First-principles data

Cd3Pb2STe4 (space group R3m) by TASK => computed lowest direct bandgap 1.436 eV
Al<sub>2</sub>TeSe (space group No. 187) by r²SCAN+D3(BJ) => formation enthalpy -0.59 eV/atom
Ba<sub>3</sub>Ti<sub>2</sub>O<sub>7</sub> (space group No. 139) by GW (G0W0@r²SCAN) => computed lowest direct bandgap 3.607 eV
Bi<sub>2</sub>O<sub>2</sub>S (space group No. 164), (0001) biaxial strain, ε<sub>∥</sub> = +2%, ε<sub>⊥</sub> = 0 by SOGGA11 => minimum optical phonon frequency ω<sub>min</sub> at the Γ point (imaginary modes negative) 60.32 cm-1
LiMgH<sub>3</sub> (space group No. 161) by DFT (r2SCAN) => average electronic part of the relative permittivity 3.605, n<sub>∞</sub> (orientational average) 1.899, refractive index difference n<sub>e</sub> − n<sub>o</sub> 0.011
PbSe<sub>2</sub> (space group No. 140), uniaxial strain ∥ [100]: +1.5%, transverse dimensions constant by DFT (r2SCAN) => mean distance to the closest neighbouring atom 2.656 Å, minimum first-shell distance around Se 2.381 Å, largest Se–ligand distance in the first coordination shell 2.381 Å
CaMgPtGaO6 (space group R3) by hybrid DFT (HSE06) => average volume per atom 10.8 A^3/atom
Sr<sub>2</sub>AlO<sub>3</sub>H (space group No. 107) by DFT (PBEsol) => stiffness matrix element C13 59.44 GPa, stiffness matrix element C33 149.7 GPa, stiffness matrix element C44 54.80 GPa, Hill-averaged Poisson ratio 0.241, v<sub>L</sub> (polycrystal) 6.388 km/s, transverse wave speed c<sub>T</sub> in a polycrystalline solid 3.732 km/s